Simulation summary

r2SCAN run on cubic Laves phase Ir2Y finished: degree of current spin polarization (negative when minority-spin dominated) = 0.0 %, smallest principal plasma frequency = 2.44 eV, max. eigenvalue of the ω_p tensor = 2.44 eV, resistivity × mean free path (ρλ) = 26.2 10⁻¹⁶ Ω m², resistivity times electron mean free path along the axis where the product is smallest = 26.2 10⁻¹⁶ Ω m², ρλ along the worst axis = 26.2 10⁻¹⁶ Ω m²
r2SCAN run on B4CeRu4Th (F222, No. 22) finished: calculated E_g = 0.00 eV
linear response in r²SCAN run on Sr2NiCu (P63/mmc) finished: e-ph coupling parameter λ from the r²SCAN meta-GGA = 0.17
HSE06 run on sodium stannite (P2_1/c, No. 14) finished: calculated E_g = 2.76 eV